Task: estimate the rev-vdW-DF2 result for a neutral Cu interstitial in NbVO5 (Cc) (28-atom cell).
Answer: net spin magnetisation per cell 0.999 μB and highest spin magnetic moment among all atomic sites 0.611 μB

Task: estimate the PBEsol+D3(BJ) result for a nitrogen-for-oxygen substitution (site 2 of 2) in trigonal Mg2SiO4 (P-3m1) (12.5% N).
Answer: net spin magnetisation per cell 1 μB and highest spin magnetic moment among all atomic sites 0.266 μB

Task: estimate the HSE06 result for an aluminum-for-lead substitution in tetragonal Pb2ZrTiO6 (P4mm) (1 in 6).
Answer: net spin magnetisation per cell 1 μB and highest spin magnetic moment among all atomic sites 0.490 μB

Task: estimate the PBE+rVV10L result for a sulfur-for-nitrogen substitution (site 2 of 8) in monoclinic TiGe3Si2N8 (Pm) (1 in 24).
Answer: net spin magnetisation per cell 0.996 μB and highest spin magnetic moment among all atomic sites 0.407 μB

Task: estimate the PBE result for a hydrogen-for-oxygen substitution (3-fold site) in monoclinic HfO2 (1 in 16).
Answer: net spin magnetisation per cell 1 μB and highest spin magnetic moment among all atomic sites 0.119 μB

Task: estimate the rev-vdW-DF2 result for neutral molybdenum on the selenium site in trigonal WMoSeTe3 (P3m1) (24-atom cell) (remark: doubtful).
Answer: net spin magnetisation per cell 0.211 μB and highest spin magnetic moment among all atomic sites 0.090 μB

Task: estimate the LAK result for a neutral fluorine interstitial defect in rhombohedral GaAlO3 (R32) (40-atom cell).
Answer: net spin magnetisation per cell 1 μB and highest spin magnetic moment among all atomic sites 0.244 μB

Task: estimate the HSEsol result for Fe substituting for W (site 1 of 4) in W4S7Se (P3m1) (1 in 16).
Answer: net spin magnetisation per cell 2 μB and highest spin magnetic moment among all atomic sites 2.915 μB

Q: What does optB88-vdW give for a neutral arsenic-site vacancy in tetragonal In3P2As (I-4m2) (30-atom cell) (remark: doubtful)?
A: The net spin magnetisation per cell is 0.139 μB and the highest spin magnetic moment among all atomic sites is 0.015 μB.

Q: What does PBEsol give for a neutral scandium-site vacancy in rhombohedral Y2ScAlO6 (R-3) (40-atom cell)?
A: The net spin magnetisation per cell is 3 μB and the highest spin magnetic moment among all atomic sites is 0.275 μB.

Q: What does HSEsol give for a copper-for-mercury substitution in wurtzite HgS (P63mc) (1 in 18)?
A: The net spin magnetisation per cell is 2.999 μB and the highest spin magnetic moment among all atomic sites is 0.302 μB.

Task: estimate the AM05+U result for a sodium-for-lithium substitution in tetragonal LiSr2CoN2 (P42/mnm) (1 in 4).
Answer: net spin magnetisation per cell 8 μB and highest spin magnetic moment among all atomic sites 1.848 μB

Task: estimate the optB88-vdW result for a neutral hydrogen interstitial defect in monoclinic Ge3Si6C (Cm) (30-atom cell) (remark: doubtful: the moment doesn't fit the electron count, so bands are partly filled on this k-mesh).
Answer: net spin magnetisation per cell 0.688 μB and highest spin magnetic moment among all atomic sites 0.187 μB

Task: estimate the WC result for Al substituting for Sn in Na6Sn2S7 (C2/c) (1 in 4).
Answer: net spin magnetisation per cell 1 μB and highest spin magnetic moment among all atomic sites 0.220 μB

Q: What does PBE give for an antimony-for-sulfur substitution in tetragonal ZnCr2S4 (I41/amd) (1 in 16)?
A: The net spin magnetisation per cell is 22.92 μB and the highest spin magnetic moment among all atomic sites is 2.719 μB.

Q: What does revPBE give for a lead-for-gallium substitution (site 3 of 3) in monoclinic In2Ga3P5 (Cm) (11.1% Pb) (remark: doubtful)?
A: The net spin magnetisation per cell is 0.157 μB and the highest spin magnetic moment among all atomic sites is 0.015 μB.

Q: What does HSE06 give for a germanium-for-indium substitution (next to 1 As and 3 P) in trigonal In2PAs (P3m1) (5.56% Ge) (remark: doubtful)?
A: The net spin magnetisation per cell is 1 μB.

Q: What does PBE give for a neutral phosphorus-site vacancy in zinc blende AlP (54-atom cell) (remark: doubtful)?
A: The net spin magnetisation per cell is 0.924 μB.

Q: What does optB88-vdW give for a neutral aluminum-site vacancy in zinc blende AlN (54-atom cell)?
A: The net spin magnetisation per cell is 3.001 μB and the highest spin magnetic moment among all atomic sites is 0.423 μB.

Q: What does r2SCAN+rVV10 give for a titanium-for-antimony substitution (site 2 of 2) in trigonal GeBi2Sb2Se7 (P3m1) (1 in 6)?
A: The net spin magnetisation per cell is 1 μB and the highest spin magnetic moment among all atomic sites is 0.844 μB.

Q: What does LDA give for a neutral titanium-site vacancy in rutile TiO2 (P42/mnm) (24-atom cell)?
A: The net spin magnetisation per cell is 4.001 μB and the highest spin magnetic moment among all atomic sites is 0.801 μB.

Task: estimate the rev-vdW-DF2 result for a neutral molybdenum-site vacancy (site 1 of 2) in hexagonal WMo3Se8 (P-6m2) (36-atom cell) (remark: doubtful: the moment doesn't fit the electron count, so bands are partly filled on this k-mesh).
Answer: net spin magnetisation per cell 0.691 μB and highest spin magnetic moment among all atomic sites 0.106 μB

Q: What does r2SCAN give for a neutral vanadium-site vacancy in tetragonal scheelite BiVO4 (24-atom cell)?
A: The net spin magnetisation per cell is 1 μB and the highest spin magnetic moment among all atomic sites is 0.172 μB.

Task: estimate the r2SCAN+D3(BJ) result for a neutral boron-site vacancy (site 3 of 4) in rhombohedral B12AsP (R3m) (56-atom cell).
Answer: net spin magnetisation per cell 1 μB and highest spin magnetic moment among all atomic sites 0.156 μB